DFT results

MACE-MPA-0 (machine-learned potential) predicts that IrPd₃Cu₄ (P4/mmm) has a formation energy from the elements of 0.0 eV atom⁻¹.

DFT-PBEsol gives BaIrRhO6 (P312) (-0.5% uniaxial strain along [0001]) (remark: without LO-TO splitting) a maximum zone-center phonon frequency (no LO-TO splitting) of 681 cm^-1.

MS-PBEl predicts that Cu₂AgAl₃O₆ (C2/m) (remark: doubtful: it includes the strain energy of another functional's geometry) has a ΔH_mix relative to CuAlO₂ (R3̄m) and AgAlO₂ (R3̄m) of 11.63 meV per atom.

WC gives KC2N2Br (C2/m) a lowest Γ-point phonon frequency excluding acoustic modes (imaginary reported as negative) of -66.07 cm^-1.